Calculated properties

At the DFT (r2SCAN) level, a Si dangling bond (backed by two Si and one O) near the interface of Al2O3 on Si(001) (0.6 Å into the Si from interface 2, the lower (001) face of Si against Al2O3, total charge 0, reaction: Si-F + H2O → Si-OH + HF) (remark: one path at one site in one model; an end point may not be fully relaxed; not checked against measurements) shows an energy of the initial state relative to the neutral passivated site alone and H2O in the gas of -1.00 eV and an energy of the transition state relative to the neutral passivated site alone and H2O in the gas of 0.96 eV.